Computed values

When Mg at the Σ3 (112)[1-10] symmetric tilt grain boundary in fcc Ir (one solute atom per 0.72 nm²) is calculated with r2SCAN meta-GGA (remark: only its sign was checked against measurements), the ΔW_sep per solute atom (Rice-Wang), solute at the most stable site of either fracture surface, negative for embrittlement is -1.23 eV and the ΔW_sep per unit area with the solute on its preferred fracture surface, at the most stable site is -0.27 J/m².
When Mn on Ni sites at the coincidence-matched interface of N-terminated wurtzite AlN(000-1) with NiAl(110) (one solute per 0.93 nm² of interface, lattice-matched at 8:11 surface cells with a 12.4° twist, mismatch strain of 3.7% and -2.7% taken up by AlN) is calculated with GGA-PBEsol (remark: the same calculation in r2SCAN missed its lab check; an idealized interface, with no sites tried inside the AlN; the conductor would break within itself first), the Rice-Wang change in work of separation per solute atom, solute on the NiAl fracture surface (negative if embrittling) is -0.24 eV.
When S substitution for Al at the Al-terminated θ-CuAl2(001) ∥ Ta-terminated WC-type TaN(0001) CSL interface (one solute per 1.08 nm² of interface, lattice-matched at 3:15 surface cells with a 15° twist, mismatch strain of 0.1% and -3.7% taken up by TaN) is calculated with r2SCAN meta-GGA (remark: this method missed its lab check; an idealized interface, with no sites tried inside the TaN; the host has moments that may be an artifact; the conductor would break within itself first; the fracture surfaces are metastable), the Rice-Wang change in work of separation per solute atom, solute on the CuAl2 fracture surface (negative if embrittling) is -2.13 eV and the solute-induced change in the work of separation per unit area, with the solute left on the CuAl2 fracture surface is -0.32 J/m².
When substitutional Mg on the Si site at the Si-terminated CoSi2(111)/N-terminated WC-type TaN(0001) coincidence interface (one solute per 0.86 nm² of interface, lattice-matched at 7:12 surface cells with a 10.9° twist, mismatch strain of -2.2% and -2.2% taken up by TaN) is calculated with RPBE (remark: the same calculation in r2SCAN missed its lab check; an idealized interface, with no sites tried inside the TaN; a lower structure may exist; the clean interface may be only metastable; the conductor would break within itself first; the fracture surfaces are metastable), the Rice-Wang change in work of separation per solute atom, solute on the TaN fracture surface (negative if embrittling) is -0.87 eV.